{"formula": "Mn3BaAs3", "sg": "P6_3/m, #176", "xc": "r²SCAN + spin-orbit coupling", "MAE density [MJ/m³]": -1.07, "magnetic anisotropy energy (MAE) [meV per magnetic atom]": -0.35}
{"formula": "Co2YLa", "sg": "Amm2, #38", "xc": "r²SCAN + spin-orbit coupling", "MAE density [MJ/m³]": 0.091, "magnetic anisotropy energy (MAE) [meV per magnetic atom]": 0.026}
{"formula": "FeTi3", "sg": "Cmcm, #63", "xc": "r²SCAN + spin-orbit coupling", "MAE density [MJ/m³]": 0.0011, "magnetic anisotropy energy (MAE) [meV per magnetic atom]": 0.0004}
{"formula": "In2Ti2Mg", "sg": "P4/mbm, #127", "xc": "r²SCAN + spin-orbit coupling", "MAE density [MJ/m³]": -0.42, "magnetic anisotropy energy (MAE) [meV per magnetic atom]": -0.14}
{"formula": "Co11TiY", "sg": "Imm2, #44", "xc": "r²SCAN + spin-orbit coupling", "MAE density [MJ/m³]": 0.66, "magnetic anisotropy energy (MAE) [meV per magnetic atom]": 0.061, "anisotropy field [T]": 1.3, "hardness parameter κ": 0.72, "upper bound on (BH)_max [kJ/m³]": 315, "observed": "Co11TiY (ThMn12 type, I4/mmm): magnetic anisotropy constant = -0.47 MJ/m³"}
{"formula": "Mo2Ti6Zr", "sg": "P-3m1, #164", "xc": "r²SCAN + spin-orbit coupling", "MAE density [MJ/m³]": -0.0089, "magnetic anisotropy energy (MAE) [meV per magnetic atom]": -0.0022}
{"formula": "Fe8Ir", "sg": "I4/mmm", "xc": "r²SCAN + spin-orbit coupling", "MAE density [MJ/m³]": 1.71, "magnetic anisotropy energy (MAE) [meV per magnetic atom]": 0.15, "anisotropy field [T]": 1.8, "hardness parameter κ": 0.61, "upper bound on (BH)_max [kJ/m³]": 1158}
{"formula": "Ir2Ni15Y2", "sg": "R-3m, #166", "xc": "r²SCAN + spin-orbit coupling", "MAE density [MJ/m³]": -4.51, "magnetic anisotropy energy (MAE) [meV per magnetic atom]": -0.40}